{"compound": "SiB2O5", "space_group": "C2", "method": "HSE06", "ΔEf [eV per atom]": -2.6}
{"compound": "AlGa2MgLiTe4", "space_group": "P21/c", "method": "r2SCAN+rVV10", "ΔEf [eV per atom]": -0.7}
{"compound": "TiO (titanium(II) oxide)", "space_group": "P-6m2", "method": "r2SCAN+U", "ΔEf [eV per atom]": -2.5, "measured": "TiO (phase not stated): formation enthalpy = -542.9 kJ/mol (298 K)"}
{"compound": "GdKS2", "space_group": "R-3m", "method": "HSE06", "ΔEf [eV per atom]": -2.0}
{"compound": "DyBiO4", "space_group": "I41/a", "method": "HSE06", "ΔEf [eV per atom]": -2.0}
{"compound": "Ti7Ge2N10", "space_group": "P-3m1", "method": "r²SCAN", "ΔEf [eV per atom]": -1.5}
{"compound": "SnTiZn2N4", "space_group": "Pmn21", "method": "r²SCAN", "ΔEf [eV per atom]": -0.6}
{"compound": "Mo5Nb6Hf", "space_group": "P-3m1", "method": "r²SCAN", "ΔEf [eV per atom]": -0.1}
{"compound": "KTaB2O6", "space_group": "R-3c", "system": "spin-paired calculation", "method": "r²SCAN", "ΔEf [eV per atom]": -2.8}
{"compound": "In2SbSe2", "space_group": "C2/m", "method": "r2SCAN+rVV10", "ΔEf [eV per atom]": -0.5}
{"compound": "LiVS2", "space_group": "P63/mmc", "method": "r2SCAN+rVV10", "ΔEf [eV per atom]": -1.4}
{"compound": "K3Fe2Sc(SeO3)6", "space_group": "P-31m", "method": "r²SCAN", "ΔEf [eV per atom]": -1.5}